Compound  Symmetry  Functional  Result
Ga12Al6Ge  R-3  r²SCAN  (ρλ)_max (worst transport axis) 11.4 ×10⁻¹⁶ Ω m²
BaLa2CoO5  Immm  r²SCAN+U shifted to the HSE06 gap  direct absorption onset at α = 1 μm⁻¹ 3.93 eV; theoretical optical absorption onset relative to E_g 0.88 eV; direct absorption onset at α = 10 μm⁻¹ 5.00 eV; α at 589 nm (direct transitions only) 0.00 per μm; theoretical maximum power conversion efficiency of a 0.5 μm thick solar cell from direct absorption 0.4 %
Cs2SrU2S7  I4/mmm  r²SCAN+rVV10  d_NN(U–S) 2.46 angstrom; d_NN(Sr–S) 3.44 angstrom; d_NN(Cs–S) 3.53 angstrom
Tm15S22  C2/m  r²SCAN  N_5d(E_F) of Tm in states/(eV·Tm atom) 0.13; N_3p(E_F) of S in states/(eV·S atom) 0.011